At the level of a mean-field microkinetic model on rev-vdW-DF2 (worse than guessing on published processes), thermal ALD of HfSi on Si-terminated HfSi(210) (axes b < c < a) from Hf(CH3)2Cp2, then Si2Cl6, then H2 (doses: 10 Pa for 2 s then 100 Pa for 10 s then 100 Pa for 10 s, with 5 s purges) (remark: this model missed its lab check; the model has no sink for the precursor's carbon, so any that stays limits growth; some by-products' volatility is assumed; no growth of HfSi, with solid HfC favoured; that may be false, as this functional puts deposition too far uphill) shows a net Hf growth per cycle (100 °C) of 0.00 atoms/nm², a net Si growth per cycle (100 °C) of 0.011 atoms/nm², a net Hf growth per cycle (200 °C) of 0.00 atoms/nm², a net Si growth per cycle (200 °C) of 0.00 atoms/nm², a net Hf growth per cycle (300 °C) of 0.00 atoms/nm² and a net Si growth per cycle (300 °C) of 0.00 atoms/nm².